DFT results

Crystal  Symmetry  Case  Functional  Remark  Thermal conductivity (lattice part, 200 K) [W m⁻¹ K⁻¹]  Thermal conductivity (lattice part, 400 K) [W m⁻¹ K⁻¹]  Thermal conductivity (lattice part, 600 K) [W m⁻¹ K⁻¹]
3C-SiC  F$\bar{4}$3m  V_Si, 1×10²⁰ cm⁻³ of defects in the +2 charge state, neglecting phonon-carrier scattering  r2SCAN + T-matrix and Boltzmann transport  this method missed its lab check on dopants that give free carriers; the defect's scattering is probably a little low; may not be converged in the phonon mesh; the change in the bonds probably reaches beyond the atoms calculated; rough, as its electronic state depends on the k-points; a lower structure may have been missed; this charge state may not be the stable one  254  153  113